DFT results

CrTlBr3 (Pm-3m) by r2SCAN+U+rVV10 → number of electrons in occupied 6s states per Tl atom 2.0, thallium 6s band centre (filled states only, Fermi level at zero) -5.28 eV, number of electrons in occupied 6p states per Tl atom 0.7, number of electrons in occupied 3d states per Cr atom 4.7, chromium 3d band centre (filled states only, Fermi level at zero) -2.38 eV, number of electrons in occupied 4p states per Br atom 5.4
MnB2S4O16 (P2_1/c) by r2SCAN+U → number of electrons in occupied 2p states per O atom 4.8, centroid of the occupied O 2p PDOS (E_VBM = 0) -3.88 eV
Al2Cu4TiMg (P4/mmm) by DFT-r2SCAN → number of electrons in occupied 3d states per Ti atom 3.1, titanium 3d band centre (filled states only, Fermi level at zero) -2.09 eV, number of electrons in occupied 3d states per Cu atom 9.7, copper 3d band centre (filled states only, Fermi level at zero) -3.80 eV, number of electrons in occupied 3p states per Al atom 3.1, aluminum 3p band centre (filled states only, Fermi level at zero) -3.47 eV
Sn2RuY (Cmcm) by DFT-r2SCAN → number of electrons in occupied 5p states per Sn atom 2.7, tin 5p band centre (filled states only, Fermi level at zero) -3.20 eV